Relaxed structures from a DFT study of the gas-phase protolysis RuF5 + HBr → RuBrF4 + HF

They can include metastable forms and fragments. Learned potentials proposed many of the starting structures.

A free molecule (1 Br, 4 F and 1 Ru atoms, quartet), relaxed in ωB97X-D3(BJ):
6
pbc="F F F"
Ru -0.212 0.023 -0.031
Br 2.038 -0.228 0.294
F -0.551 1.058 1.442
F -0.774 -1.443 0.913
F -0.143 1.547 -1.046
F -0.357 -0.957 -1.571

The reactants' complex (1 Br, 5 F, 1 H and 1 Ru atoms, quartet), relaxed in ωB97X-D3(BJ):
8
pbc="F F F"
Ru 0.133 -0.424 -0.311
F -0.025 1.174 -1.219
F -1.669 -0.703 -0.514
F 0.219 -1.84 0.855
F 0.552 -1.389 -1.769
F 1.884 -0.021 0.061
Br -0.489 0.999 1.827
H -0.605 2.205 1.07
